First-principles data

Ru(acac)2 adsorbed on Ru/Si-terminated CsCl-type RuSi(110), acac: acetylacetonate
functional: rev-vdW-DF2
shortest Ru–Si bond length between adsorbate and surface: 2.51 Å
nearest-neighbour distance from adsorbate Ru to surface Ru: 3.06 Å
shortest C–Ru bond length between adsorbate and surface: 2.43 Å
maximum C-C bond length within the adsorbate: 1.50 Å
longest ruthenium-oxygen bond length in the adsorbate: 2.08 Å
longest carbon-oxygen bond length in the adsorbate: 1.28 Å